## low quartz (silica), F–Al defect pair (F_O–Al_Si), charge +1, spin 1/2, about C1 symmetry, nucleus: O with 1 Si at 1.63 Å and 1 Al at 1.70 Å, 2.62 Å from the atom with the most spin
HSE results
remark: HSE06, which gave the structure, may spread the hole too far
¹⁷O principal hyperfine coupling constant (smallest in magnitude): 32.9 MHz
oxygen-17 hyperfine interaction tensor eigenvalue with the middle absolute value: 33.8 MHz
¹⁷O HFC principal value Aii (greatest in magnitude): -131 MHz
core correction A1c to the ¹⁷O Fermi-contact hyperfine coupling: 46.0 MHz

## wurtzite ZnO (space group P63mc), Ag on Zn's site, charge 0, spin 1/2, about C3v symmetry, nucleus: O with 4 Zn at 1.98 to 2.00 Å, 3.17 Å from the atom with the most spin
HSE results
¹⁷O principal hyperfine coupling constant (smallest in magnitude): -3.42 MHz
oxygen-17 hyperfine interaction tensor eigenvalue with the middle absolute value: -3.42 MHz
¹⁷O HFC principal value Aii (greatest in magnitude): -6.26 MHz
core correction A1c to the ¹⁷O Fermi-contact hyperfine coupling: 0.52 MHz

## monoclinic HfO2 (space group P21/c), Sn on Hf's site, charge +1, spin 1/2, about C1 symmetry, nucleus: O with 1 Sn at 2.03 Å and 2 Hf at 2.05 to 2.15 Å, 2.73 Å from the atom with the most spin
HSE results
¹⁷O principal hyperfine coupling constant (smallest in magnitude): 0.97 MHz
oxygen-17 hyperfine interaction tensor eigenvalue with the middle absolute value: 1.42 MHz
¹⁷O HFC principal value Aii (greatest in magnitude): -12.2 MHz
core correction A1c to the ¹⁷O Fermi-contact hyperfine coupling: 3.36 MHz

## InGaZnO₄ (IGZO) (space group P2/m), vacancy–Sn defect pair (V_Zn–Sn_In), Ga and Zn ordered in rows, charge 0, spin 1/2, on the In site with 6 O at a mean 2.19 Å, about C1 symmetry, nucleus: O with 1 Ga at 1.89 Å and 1 Zn at 1.99 Å, with the most spin
HSE results
remark: this charge is never the stable one
¹⁷O principal hyperfine coupling constant (smallest in magnitude): 81.0 MHz
oxygen-17 hyperfine interaction tensor eigenvalue with the middle absolute value: 82.2 MHz
¹⁷O HFC principal value Aii (greatest in magnitude): -303 MHz
core correction A1c to the ¹⁷O Fermi-contact hyperfine coupling: 110 MHz

## alpha-aluminum oxide (space group R-3c), Ga substitutional on Al (Ga_Al), charge -1, spin 1/2, about C3 symmetry, nucleus: O with 3 Al at 1.80 to 1.91 Å and 1 Ga at 2.00 Å, 2.0 Å from the atom with the most spin, mean of 3 alike
HSE results
remark: this charge is never the stable one
¹⁷O principal hyperfine coupling constant (smallest in magnitude): -151 MHz
oxygen-17 hyperfine interaction tensor eigenvalue with the middle absolute value: -151 MHz
¹⁷O HFC principal value Aii (greatest in magnitude): -200 MHz
core correction A1c to the ¹⁷O Fermi-contact hyperfine coupling: 10.7 MHz

## monoclinic zirconium dioxide, Ge substitutional on Zr (Ge_Zr), charge -1, spin 1/2, about C1 symmetry, nucleus: O with 1 Ge at 1.87 Å and 2 Zr at 2.11 to 2.12 Å, 1.87 Å from the atom with the most spin
HSE results
remark: this charge is never the stable one
¹⁷O principal hyperfine coupling constant (smallest in magnitude): -11.5 MHz
oxygen-17 hyperfine interaction tensor eigenvalue with the middle absolute value: -11.8 MHz
¹⁷O HFC principal value Aii (greatest in magnitude): -41.7 MHz
core correction A1c to the ¹⁷O Fermi-contact hyperfine coupling: 7.84 MHz

## zircon-type hafnium silicate, Si monovacancy (V_Si), charge -1, spin 1/2, about C1 symmetry, nucleus: O with 1 O at 1.31 Å, part of the defect and with the most spin
HSE results
¹⁷O principal hyperfine coupling constant (smallest in magnitude): 55.7 MHz
oxygen-17 hyperfine interaction tensor eigenvalue with the middle absolute value: 57.5 MHz
¹⁷O HFC principal value Aii (greatest in magnitude): -294 MHz
core correction A1c to the ¹⁷O Fermi-contact hyperfine coupling: 97.4 MHz

## Si2N2O (space group Cmc21), F on O's site next to a vacancy of Si, charge -2, spin 1/2, about C1 symmetry, nucleus: O with 2 Si at 1.61 to 1.63 Å, 2.78 Å from the atom with the most spin
HSE results
¹⁷O principal hyperfine coupling constant (smallest in magnitude): 2.95 MHz
oxygen-17 hyperfine interaction tensor eigenvalue with the middle absolute value: 3.32 MHz
¹⁷O HFC principal value Aii (greatest in magnitude): 3.72 MHz
core correction A1c to the ¹⁷O Fermi-contact hyperfine coupling: -0.02 MHz

## HfZrO₄ (HZO) (space group Pc), Cu substitutional on Hf (Cu_Hf), polar orthorhombic phase, Hf and Zr in alternate (001) planes, charge -2, spin 1/2, about C1 symmetry, nucleus: O with 1 Cu at 1.99 Å, 1 Hf at 2.08 Å and 1 Zr at 2.09 Å, 1.99 Å from the atom with the most spin, mean of 2 alike
HSE results
¹⁷O principal hyperfine coupling constant (smallest in magnitude): -28.6 MHz
oxygen-17 hyperfine interaction tensor eigenvalue with the middle absolute value: -29.0 MHz
¹⁷O HFC principal value Aii (greatest in magnitude): -60.4 MHz
core correction A1c to the ¹⁷O Fermi-contact hyperfine coupling: 7.96 MHz